DFT results

When the reaction O-HfCl3* + OH → O-HfCl2(OH)* + Cl (ligand's substitution by a radical; following O-H* + HfCl4 → O-HfCl3* + HCl; the grafted Hf is bonded to one O and one OH of the surface) on SiO2(101) surface (α-cristobalite) bearing 4.9 OH/nm² as single silanols (in-plane supercell area 1.63 nm²) is calculated with r2SCAN+rVV10 (remark: not checked against measurements), the reaction energy (from the separated reactants to the separated products) is -0.44 eV, the reaction energy (from the separated reactants to the adsorbed products, before desorption) is -0.82 eV and the desorption energy of the gaseous product is 0.38 eV. We ran DFT-r2SCAN on an In atom (bonded to 5 O; to 6 O without the defect; 3.02 Å from the defect) at interstitial H (charge -1; as H on metal; nearest metals In at 1.8 Å, In at 2.2 Å, Ga at 2.9 Å, In at 3.0 Å and Zn at 3.7 Å) in amorphous indium gallium zinc oxide with an atomic ratio of In:Ga:Zn = 3:1:1 (remark: not checked against measurements; a learned potential made the glass; usually not the lowest form at this charge; includes a lasting rearrangement of the glass; without the cell's charged background, about 0.2 eV higher per unit of positive charge; with the core hole its sign may differ) and found that its initial-state In 1s binding-energy shift (relative to its element's mean in the defect-free film) is 0.19 eV and its initial-state In 1s binding-energy shift (relative to the same atom without the defect) is -0.03 eV. We ran ωB97M-V/SMD//B3LYP-D4 with 12 explicit outer waters on [Hg(OH)3]- in aqueous media (T-shaped, singlet) and found that its mean total intrinsic atomic orbital charge on the outer waters is -0.54 e. When PH3 adsorbed on amorphous HfO2 with 6.7 OH per nm² (coverage 0.84 per nm², intact) is calculated with RPBE-D3//r2SCAN+rVV10 (remark: not checked against measurements; one small patch, and a learned potential made the glass), the adsorption energy (negative if bound) is -0.53 eV. We ran one-shot HSE06 on r2SCAN+rVV10 orbitals and geometries on a freestanding (110)-oriented film of rocksalt MgO (Fm-3m, 16 cation layers thick) (clean surface) (remark: not checked against measurements) and found that its surface energy (mean of both faces) is 2.41 J/m2 and its energy relative to the bulk rock salt (Fm-3m) phase is 233.0 meV per cation. We ran HSE06-D3(BJ)//r2SCAN+rVV10 on the reaction 2 As (top layer) → As2(g) + a dimer vacancy (desorption of a group V dimer) at the two atoms of one dimer (bare As and bare As) on clean GaAs(001)-c(4×4)β (the dimer is the middle one of its block, 1.28 nm² cell) (remark: not checked against measurements; for the first to leave a perfect terrace) and found that its reaction energy (to the separated products) is 5.25 eV. We ran LAK on Nb2CP (space group P63/mmc) (r2SCAN structure) and found that its product ρλ of resistivity and mean free path (constant mean free path, along a) is 13.0 ×10⁻¹⁶ Ω m², its product ρλ of resistivity and mean free path (constant mean free path, along c) is 11.4 ×10⁻¹⁶ Ω m² and its product ρλ of resistivity and mean free path (constant mean free path, from the conductivity's mean over directions) is 12.4 ×10⁻¹⁶ Ω m². We ran r2SCAN-D4//ωB97X-D3(BJ) on the gas-phase dissociative ionization e⁻ + NEtMe2 → CH2NMe2 + CH3⁺ + 2 e⁻ (parent molecule: ethyldimethylamine) and found that its thermochemical threshold energy at 0 K is 13.21 eV. We ran ωB97M-V//ωB97X-D3(BJ) on the gas-phase ion-pair formation e⁻ + GeHMe → GeH⁺ + CH3⁻ + e⁻ (remark: not checked against measurements) and found that its thermochemical threshold energy at 0 K is 10.32 eV. When Rh(chd) adsorbed on Rh(111) (chd: 1,3-cyclohexadiene) is calculated with rev-vdW-DF2, the shortest bond from adsorbate Rh to surface Rh is 2.54 Å, the longest Rh-C bond length within the adsorbate is 2.17 Å and the longest C-C bond length within the adsorbate is 1.55 Å. When MoO2Cl2 adsorbed on a full inhibitor layer of methanesulfonic acid (bound by MeSO3H → CH3SO3* + ½ H2; 5.9 per nm²) on bare Mo(110) slab (in-plane cell area 1.54 nm²) is calculated with transition-state theory on rev-vdW-DF2//r2SCAN+rVV10 (remark: not checked against measurements; with estimated vibrations), the log10 of the rate constant of molecular desorption in s⁻¹ (250 °C) is 11.7. We ran transition-state theory on PBEsol on a single Cu adatom on Ti(0001) under 1.5% of biaxial tension (remark: not checked against measurements; only a scale, as the barrier is under 3 kT) and found that its rate per path of hopping in the easiest direction (25 °C) is 6.7e+11 s⁻¹, its rate per path of hopping in the easiest direction (100 °C) is 8.4e+11 s⁻¹, its rate per path of hopping in the easiest direction (250 °C) is 1.1e+12 s⁻¹ and its rate per path of hopping in the easiest direction (400 °C) is 1.2e+12 s⁻¹. We ran harmonic transition-state theory on RPBE//rev-vdW-DF2 on the reaction WO2I2* → WOI2* + O* on W(110) and found that its log10 of the forward rate constant in s⁻¹ (200 °C) is 4.6, its log10 of the forward rate constant in s⁻¹ (300 °C) is 6.1, its log10 of the forward rate constant in s⁻¹ (400 °C) is 7.2, its log10 of the backward rate constant in s⁻¹ (300 °C, per site at unit coverages) is 3.1 and its log10 of the reaction probability per collision from the gas (300 °C) is 0.0. When a hydrogen interstitial defect (H_i) in cubic scandium oxide (q = +1) is calculated with DFT-r2SCAN, the Bader charge of Sc (one atom 2.8 Å from the defect's centre) is 2.08 e, the Bader charge of Sc (one atom 2.9 Å from the defect's centre) is 2.07 e, the Bader charge of Sc (one atom 3.0 Å from the defect's centre) is 2.07 e, the Bader charge of O (one atom 3.2 Å from the defect's centre) is -1.38 e, the Bader charge of O (one atom 3.3 Å from the defect's centre) is -1.38 e and the Bader charge of O (mean over 2 atoms 3.4 Å from the defect's centre) is -1.38 e. When the reaction Ru(dmbd)* → Ru* + dmbd* on Ru(10-15) (dmbd: 2,3-dimethylbutadiene) is calculated with r2SCAN+rVV10//rev-vdW-DF2 (remark: the same calculation in rev-vdW-DF2 missed its lab check), the activation barrier from the adsorbed reactant is 0.43 eV. We ran scalar-relativistic r2SCAN on a neutral S atom interacting with a neutral Sc atom in vacuum (spin treatment: unrestricted, state: lowest found) and found that its expectation value of S² (1.6 Å apart) is 0.75, its expectation value of S² (1.8 Å apart) is 0.75 and its expectation value of S² (2 Å apart) is 0.75. When a neutral F atom interacting with a neutral Hf atom in vacuum (lowest-lying state found, measured from the free-atom dissociation limit) is calculated with scalar-relativistic ωB97M-V (remark: not checked against measurements), the interaction energy (0.2 Å apart) is 10152.2 eV, the interaction energy (0.25 Å apart) is 6209.2 eV, the interaction energy (0.3 Å apart) is 4019.1 eV, the interaction energy (0.35 Å apart) is 2671.0 eV, the interaction energy (0.4 Å apart) is 1832.1 eV and the interaction energy (0.45 Å apart) is 1297.4 eV. When an O atom (bonded to 2 In and 1 Ga at 1.87 to 2.23 Å) in amorphous In-Ga-Zn oxide (In:Ga:Zn = 2:1:1) (defect-free, quenched sample 1) is calculated with r2SCAN with semicore states (remark: such values missed their lab check; a learned potential made the glass), the quadrupole coupling C_Q of ¹⁷O is 4.20 MHz. When an In atom (neighbours O at 2.09, 2.16, 2.19 and 2.27 Å; H at 1.79 Å; nearest metal Ga at 2.99 Å; 1.79 Å from the defect) at an O vacancy holding two H (charge 0; as two H on metals; the missing O was bonded to 2 In, 1 Ga and 1 Zn; nearest metals In at 2.0 Å, Ga at 2.3 Å, In at 2.5 Å, Zn at 2.5 Å and Zn at 3.4 Å) in underdense amorphous InGaZnO4 of density 4.75 g/cm³ is calculated with LAK on r2SCAN geometries (remark: such values missed their lab check, which had only other elements; a learned potential made the glass), the quadrupole coupling C_Q of ¹¹⁵In is 189 MHz and the field-gradient asymmetry η is 0.74. When the reaction Ti(HN(CH3)2)(N(CH3)2)2Cp(NH)* → Ti(N(CH3)2)2Cp(NH)* + HN(CH3)2* on N/Ti-terminated TiN(100) is calculated with harmonic transition-state theory on r2SCAN+rVV10//rev-vdW-DF2 (remark: the same calculation in rev-vdW-DF2 missed its lab check on barriers; the barrier may be far too high, as the path may not begin at the reactant's lowest pose), the log10 of the forward rate constant in s⁻¹ (200 °C) is -1.7, the log10 of the forward rate constant in s⁻¹ (300 °C) is 1.2, the log10 of the forward rate constant in s⁻¹ (400 °C) is 3.1 and the log10 of the backward rate constant in s⁻¹ (300 °C, per site at unit coverages) is -4.6. We ran HSE06 on r2SCAN+rVV10 geometries on polar orthorhombic (Pca21) Hf0.5Zr0.5O2 with Ce on 6.25% of the cation sites ((001) film at -1% biaxial strain, one quasi-random Hf15Zr15Ce2O64 cell, lowest unconstrained path found for polarization reversal in 32 formula units) (remark: not checked against measurements) and found that its switching barrier is 39.7 meV per formula unit. When t-phase Hf0.5Zr0.5O2 (P42/nmc) with 12.5% La (cation-site basis) and 3.12% compensating O vacancies (O-site basis) (σ = 0, single SQS configuration, Hf14Zr14La4O62) is calculated with HSE06 on r2SCAN+rVV10 geometries (remark: the same calculation in r2SCAN+rVV10 missed its lab check; the tetragonal cell is distorted, and is tetragonal only on average), the energy relative to the polar Pca21 phase is -27.5 meV per formula unit. When gallium at a substitutional site (GaC) in cubic diamond (carbon) (q = -1, n_def = 1 × 10²⁰ cm⁻³, no scattering by free carriers) is calculated with PBEsol (partly with r2SCAN force constants) + T-matrix and Boltzmann transport (remark: the same calculation in r2SCAN missed its lab check on dopants that give free carriers), the mean phonon-defect scattering rate (4 THz) is 1.8 ns⁻¹, the mean phonon-defect scattering rate (6 THz) is 24 ns⁻¹, the mean phonon-defect scattering rate (8 THz) is 610 ns⁻¹, the mean phonon-defect scattering rate (12 THz) is 87 ns⁻¹, the mean phonon-defect scattering rate (16 THz) is 100 ns⁻¹ and the mean phonon-defect scattering rate (24 THz) is 95 ns⁻¹. We ran DD-PBE0 on one added water molecule (whole or as two hydroxyls) in amorphous In-Zn oxide (In:Zn = 5:1) (mean over sites beside voids, Fermi level at the conduction band minimum, against water vapour) (remark: a learned potential made the glass; not checked against measurements, and a related check on crystals missed; without dispersion) and found that its formation energy (charge 0, as two hydroxyls) is -1.18 eV and its formation energy (charge 0, as a whole molecule) is -0.46 eV. We ran PBE0-D3(BJ)//ωB97X-D3(BJ) on gaseous SiH2Et2 (name: diethylsilane) (remark: not checked against measurements) and found that its vertical ionization energy is 9.93 eV and its adiabatic ionization energy is 9.12 eV. We ran LAK on r2SCAN geometries on an O atom (bonded to 2 In, 1 Ga and 1 Zn; to 1 In, 1 Ga and 1 Zn without the defect; 2.92 Å from the defect) at interstitial H (charge +1; as a hydroxyl; nearest metals Zn at 2.3 Å, In at 2.6 Å, In at 2.6 Å, Zn at 2.6 Å and In at 3.0 Å) in amorphous indium gallium zinc oxide with an atomic ratio of In:Ga:Zn = 4:2:3 (remark: such values missed their lab check; a learned potential made the glass; the structure isn't a minimum in HSE06; includes a lasting rearrangement of the glass) and found that its quadrupole coupling C_Q of ¹⁷O is 1.71 MHz. When 90° Shockley partial dislocation with an Li interstitial in germanium (space group Fd-3m) (Burgers vector 1/6⟨112⟩, line along ⟨110⟩, glide plane (111), core structure: glide set, with the double-period reconstruction, one defect per 16.1 Å of line) is calculated with HSE06 on r2SCAN geometries (remark: the same calculation in r2SCAN missed its lab check in Si; an electronic state is unsure), the binding energy to the dislocation (positive if they attract, Fermi level 0.04 eV above the valence band) is 0.25 eV and the binding energy to the dislocation (positive if they attract, Fermi level 0.61 eV above the valence band) is 0.25 eV. When the unimolecular gas-phase decomposition of C2F5CN to C2F5 + CN (parent molecule: pentafluoropropionitrile) is calculated with B2GP-PLYP-D3(BJ)//ωB97X-D3(BJ) (remark: not checked against measurements), the bond dissociation energy at 0 K is 4.83 eV. We ran PBE0-D3(BJ)//ωB97X-D3(BJ) on dissociative electron attachment to gas-phase Mo(CO)3(PH3) producing Mo(CO)2(PH3)⁻ and CO (remark: not checked against measurements) and found that its thermochemical threshold energy at 0 K is 1.10 eV. We ran r2SCAN+rVV10 on the reaction [C6H6N]* + MoOCl4 → Cl* + [C6H6N]MoOCl3 at a full inhibitor layer of aniline (bound by aniline + OH* → C6H6N* + H2O; 4.5 per nm²) on a-Al2O3 with an OH site density of 7.2 sites/nm² (in-plane cell area 1.11 nm²) (remark: not checked against measurements; one patch of a glass that a learned potential made; the slab has a lower form) and found that its reaction energy (from the separated reactants to the separated products) is -0.42 eV. When the gas-phase reaction [Sn(OH)4]2 → 2 Sn(OH)4 is calculated with a collision-limit estimate on ωB97M-V//PBE0-D3(BJ) (remark: not checked against measurements), the log10 of an upper bound on the high-pressure rate constant in s⁻¹ (200 °C) is 6.5, the log10 of an upper bound on the high-pressure rate constant in s⁻¹ (300 °C) is 8.9 and the log10 of an upper bound on the high-pressure rate constant in s⁻¹ (400 °C) is 10.6. When Cu4Y3Ge4 (space group Immm) (r2SCAN-relaxed structure, a < b < c) is calculated with r2SCAN + Boltzmann transport with a constant relaxation time (remark: this method missed its lab check on Hall coefficients for a constant mean free path; so anisotropic that a polycrystal's value can lie far from the mean), the ordinary weak-field Hall coefficient at 295 K (negative if electron-like) (field along a) is 4.88 ×10⁻¹⁰ m³/C, the ordinary weak-field Hall coefficient at 295 K (negative if electron-like) (field along b) is 1.09 ×10⁻¹⁰ m³/C, the ordinary weak-field Hall coefficient at 295 K (negative if electron-like) (field along c) is 9.10 ×10⁻¹⁰ m³/C and the ordinary weak-field Hall coefficient at 295 K (negative if electron-like) (averaged over directions) is 5.02 ×10⁻¹⁰ m³/C.